{"compound": "AlN", "space_group": "R-3c", "method": "DFT-r2SCAN", "theoretical bandgap energy [eV]": 2.34, "experiment": "AlN (wurtzite, P63mc): band gap 6.1 eV (0 K)"}
{"compound": "RbTeO3", "space_group": "C2/c", "method": "DFT-HSE06", "theoretical bandgap energy [eV]": 1.83}
{"compound": "AlNb2Ti3", "space_group": "P-3m1", "method": "DFT-r2SCAN", "theoretical bandgap energy [eV]": 0.00}
{"compound": "Pb3CaTe4", "space_group": "Pm-3m", "method": "DFT-HSE06", "theoretical bandgap energy [eV]": 1.21}
{"compound": "Zr3YKCs8Sb8", "space_group": "C2", "method": "DFT-HSE06", "theoretical bandgap energy [eV]": 1.06}
{"compound": "Ga2GeSe", "space_group": "P-3m1", "method": "DFT-HSE06", "theoretical bandgap energy [eV]": 0.00}
{"compound": "Pt3Cu2Al2", "space_group": "I4/mmm", "method": "DFT-PBEsol", "theoretical bandgap energy [eV]": 0.00}
{"compound": "α-Ge3N4", "method": "evGW0", "theoretical bandgap energy [eV]": 4.29}
{"compound": "Mg3ZrNi8Ga3Ge", "space_group": "Pm-3m", "method": "DFT-r2SCAN", "theoretical bandgap energy [eV]": 0.00}
{"compound": "Hf3Ti7O20", "space_group": "P2/c", "method": "HSEsol", "theoretical bandgap energy [eV]": 4.38}
{"compound": "LiAg2O3", "space_group": "Pmmn", "method": "DFT-r2SCAN", "theoretical bandgap energy [eV]": 0.00}
{"compound": "SeS2", "space_group": "P-3m1", "method": "HSE06+D3", "theoretical bandgap energy [eV]": 1.05}
{"compound": "MoTcSi", "space_group": "Pnma", "method": "DFT-r2SCAN", "theoretical bandgap energy [eV]": 0.00}
{"compound": "ScOI", "space_group": "Pmmn", "method": "DFT-HSE06", "theoretical bandgap energy [eV]": 3.14}
{"compound": "Sb3BO6", "space_group": "P21", "method": "DFT-HSE06", "theoretical bandgap energy [eV]": 4.39}
{"compound": "LiTiWCo2As3", "space_group": "P3m1", "method": "DFT-HSE06", "theoretical bandgap energy [eV]": 0.83}
{"compound": "CsKrF3", "space_group": "Cmmm", "method": "DFT-HSE06", "theoretical bandgap energy [eV]": 2.28}
{"compound": "Bi2NOF11", "space_group": "P1", "method": "DFT-HSE06", "theoretical bandgap energy [eV]": 4.53}
{"compound": "In3MgLiP4", "space_group": "I222", "method": "DD-r2SCANH with spin-orbit coupling", "theoretical bandgap energy [eV]": 1.97}
{"compound": "InCsTe2", "space_group": "I-42d", "method": "DFT-HSE06", "theoretical bandgap energy [eV]": 1.83, "experiment": "InCsTe2 (I4/mcm): band gap 2.16 eV"}
{"compound": "K3As4OBr2Cl4F7", "space_group": "P1", "method": "DFT-HSE06", "theoretical bandgap energy [eV]": 4.57}
{"compound": "Co3LaO6", "space_group": "Cmcm", "method": "DFT-HSE06", "theoretical bandgap energy [eV]": 4.12}
{"compound": "In2AgNaSe4", "space_group": "R3m", "method": "r2SCAN+rVV10", "theoretical bandgap energy [eV]": 0.67}
{"compound": "Tl2SiF6", "space_group": "Fm-3m", "method": "DFT-HSE06", "theoretical bandgap energy [eV]": 6.05}
{"compound": "CaZr2O5", "space_group": "P21/c", "method": "DFT-HSE06", "theoretical bandgap energy [eV]": 4.96}
{"compound": "γ-FeO(OH)", "space_group": "Cmc21", "method": "DFT-HSE06", "theoretical bandgap energy [eV]": 3.39}
{"compound": "HgGeS", "space_group": "Cmc21", "method": "DFT-HSE06", "theoretical bandgap energy [eV]": 0.49}
{"compound": "BaCs2GeCl6", "space_group": "Cm", "method": "DFT-r2SCAN", "theoretical bandgap energy [eV]": 4.15}
{"compound": "AgCs2SbTe4", "space_group": "Fddd", "method": "DFT-HSE06", "theoretical bandgap energy [eV]": 0.84}
{"compound": "BeAs", "space_group": "I-4m2", "method": "DFT-r2SCAN", "theoretical bandgap energy [eV]": 0.00}
{"compound": "ScAl3B4O12", "space_group": "R32", "method": "HSE06 with spin-orbit coupling", "theoretical bandgap energy [eV]": 5.91}
{"compound": "Sn3AgPt2Th2Tm", "space_group": "Amm2", "method": "DFT-HSE06", "remark": "4f levels left out", "theoretical bandgap energy [eV]": 0.00}